First-principles data

1. zinc-blende Si0.5Ge0.5, Mn_i migration, an ordered alloy, path: the lowest for long-range travel, charge 0: PBEsol (remark: an unconfirmed saddle; not checked against measurements) ΔP_min, lowest principal value of the transition-state elastic dipole tensor less the orientational average of the ground-state one (P > 0 for expansion) 1.5 eV, intermediate principal value of the saddle-point elastic dipole tensor relative to the orientation-averaged ground state (positive = expansive) 2.8 eV, highest principal value of the activation elastic dipole tensor (saddle point minus orientation-averaged ground state, positive for expansion) 3.7 eV
2. zinc-blende InP (space group F-43m, cubic), C_i migration, path: the lowest for long-range travel, charge 0: PBEsol (remark: a change of spin could lower the barrier; the same calculation in r2SCAN missed its lab check) ΔP_min, lowest principal value of the transition-state elastic dipole tensor less the orientational average of the ground-state one (P > 0 for expansion) -4.2 eV, intermediate principal value of the saddle-point elastic dipole tensor relative to the orientation-averaged ground state (positive = expansive) -1.9 eV, highest principal value of the activation elastic dipole tensor (saddle point minus orientation-averaged ground state, positive for expansion) 5.3 eV
3. rutile GeO2 (space group P42/mnm), He migration by the interstitial mechanism, path: the lowest for long-range travel along one line, charge 0: PBEsol (remark: not checked against measurements) ΔP_min, lowest principal value of the transition-state elastic dipole tensor less the orientational average of the ground-state one (P > 0 for expansion) -0.1 eV, intermediate principal value of the saddle-point elastic dipole tensor relative to the orientation-averaged ground state (positive = expansive) 0.9 eV, highest principal value of the activation elastic dipole tensor (saddle point minus orientation-averaged ground state, positive for expansion) 0.9 eV
4. monoclinic ZrO2 (space group P21/c), Hf migration by the interstitial mechanism, path: the lowest for long-range travel along one line, charge +2: PBEsol (remark: a rival form or path lies close; not checked against measurements) ΔP_min, lowest principal value of the transition-state elastic dipole tensor less the orientational average of the ground-state one (P > 0 for expansion) 0.9 eV, intermediate principal value of the saddle-point elastic dipole tensor relative to the orientation-averaged ground state (positive = expansive) 11.9 eV, highest principal value of the activation elastic dipole tensor (saddle point minus orientation-averaged ground state, positive for expansion) 14.3 eV
5. cubic CaF2 (space group Fm-3m, cubic), Br_i migration, path: the lowest for long-range travel, charge +1: r2SCAN (remark: not checked against measurements) ΔP_min, lowest principal value of the transition-state elastic dipole tensor less the orientational average of the ground-state one (P > 0 for expansion) -5.7 eV, intermediate principal value of the saddle-point elastic dipole tensor relative to the orientation-averaged ground state (positive = expansive) -1.8 eV, highest principal value of the activation elastic dipole tensor (saddle point minus orientation-averaged ground state, positive for expansion) 0.5 eV
6. rock-salt TaC (space group Fm-3m), W migration by the vacancy mechanism, path: the lowest for long-range travel, on Ta's site, paired with a vacancy of Ta: r2SCAN (remark: a rival form or path lies close; not checked against measurements) ΔP_min, lowest principal value of the transition-state elastic dipole tensor less the orientational average of the ground-state one (P > 0 for expansion) 5.4 eV, intermediate principal value of the saddle-point elastic dipole tensor relative to the orientation-averaged ground state (positive = expansive) 11.5 eV, highest principal value of the activation elastic dipole tensor (saddle point minus orientation-averaged ground state, positive for expansion) 35.6 eV
7. theta-Al2O3, Pd_i migration, path: the lowest for long-range travel along one line, charge +2: r2SCAN (remark: a rival form or path lies close; not checked against measurements) ΔP_min, lowest principal value of the transition-state elastic dipole tensor less the orientational average of the ground-state one (P > 0 for expansion) -10.1 eV, intermediate principal value of the saddle-point elastic dipole tensor relative to the orientation-averaged ground state (positive = expansive) 8.0 eV, highest principal value of the activation elastic dipole tensor (saddle point minus orientation-averaged ground state, positive for expansion) 14.1 eV
8. wurtzite BeO (space group P63mc), N migration by the interstitial mechanism, path: the lowest for long-range travel, charge -1: PBEsol (remark: not checked against measurements) ΔP_min, lowest principal value of the transition-state elastic dipole tensor less the orientational average of the ground-state one (P > 0 for expansion) -8.1 eV, intermediate principal value of the saddle-point elastic dipole tensor relative to the orientation-averaged ground state (positive = expansive) -5.4 eV, highest principal value of the activation elastic dipole tensor (saddle point minus orientation-averaged ground state, positive for expansion) 13.8 eV
9. cubic AsB, Sb_i migration, path: the lowest for long-range travel, charge +1: r2SCAN (remark: not checked against measurements) ΔP_min, lowest principal value of the transition-state elastic dipole tensor less the orientational average of the ground-state one (P > 0 for expansion) -14.4 eV, intermediate principal value of the saddle-point elastic dipole tensor relative to the orientation-averaged ground state (positive = expansive) -9.5 eV, highest principal value of the activation elastic dipole tensor (saddle point minus orientation-averaged ground state, positive for expansion) 16.5 eV
10. Ni (space group Fm-3m), Ta migration by the vacancy mechanism, path: the lowest for long-range travel, on Ni's site, paired with a vacancy of Ni: RPBE (remark: this method missed its lab check) ΔP_min, lowest principal value of the transition-state elastic dipole tensor less the orientational average of the ground-state one (P > 0 for expansion) -2.0 eV, intermediate principal value of the saddle-point elastic dipole tensor relative to the orientation-averaged ground state (positive = expansive) 1.1 eV, highest principal value of the activation elastic dipole tensor (saddle point minus orientation-averaged ground state, positive for expansion) 8.1 eV
11. bixbyite O3Sc2, vacancy-assisted diffusion of substitutional Al on Sc sites, path: the lowest for long-range travel, charge -3: HSE06 (remark: a rival form or path lies close; the pair may not be bound; not checked against measurements) ΔP_min, lowest principal value of the transition-state elastic dipole tensor less the orientational average of the ground-state one (P > 0 for expansion) -8.5 eV, intermediate principal value of the saddle-point elastic dipole tensor relative to the orientation-averaged ground state (positive = expansive) 0.8 eV, highest principal value of the activation elastic dipole tensor (saddle point minus orientation-averaged ground state, positive for expansion) 9.1 eV
12. cubic BN, Br_i migration, path: the lowest for long-range travel, charge -1: r2SCAN (remark: a rival form or path lies close; not checked against measurements) ΔP_min, lowest principal value of the transition-state elastic dipole tensor less the orientational average of the ground-state one (P > 0 for expansion) -16.9 eV, intermediate principal value of the saddle-point elastic dipole tensor relative to the orientation-averaged ground state (positive = expansive) -10.0 eV, highest principal value of the activation elastic dipole tensor (saddle point minus orientation-averaged ground state, positive for expansion) 9.3 eV
13. zinc-blende CSi, vacancy-assisted diffusion of substitutional P on Si sites, path: the lowest for long-range travel, charge 0: HSE06 (remark: a rival form or path lies close; not checked against measurements) ΔP_min, lowest principal value of the transition-state elastic dipole tensor less the orientational average of the ground-state one (P > 0 for expansion) 1.2 eV, intermediate principal value of the saddle-point elastic dipole tensor relative to the orientation-averaged ground state (positive = expansive) 13.4 eV, highest principal value of the activation elastic dipole tensor (saddle point minus orientation-averaged ground state, positive for expansion) 24.6 eV
14. rhombohedral LaAlO3 (space group R-3c), Pd migration by the interstitial mechanism, path: the lowest for long-range travel, charge +2: r2SCAN (remark: rough, as the host's stress is far from linear; depends on the cell's size; not checked against measurements) ΔP_min, lowest principal value of the transition-state elastic dipole tensor less the orientational average of the ground-state one (P > 0 for expansion) -9.8 eV, intermediate principal value of the saddle-point elastic dipole tensor relative to the orientation-averaged ground state (positive = expansive) 3.0 eV, highest principal value of the activation elastic dipole tensor (saddle point minus orientation-averaged ground state, positive for expansion) 24.1 eV
15. cubic SZn, Ge_i migration, path: the lowest for long-range travel, charge 0: r2SCAN (remark: a rival form or path lies close; not checked against measurements) ΔP_min, lowest principal value of the transition-state elastic dipole tensor less the orientational average of the ground-state one (P > 0 for expansion) -8.0 eV, intermediate principal value of the saddle-point elastic dipole tensor relative to the orientation-averaged ground state (positive = expansive) -1.7 eV, highest principal value of the activation elastic dipole tensor (saddle point minus orientation-averaged ground state, positive for expansion) 3.4 eV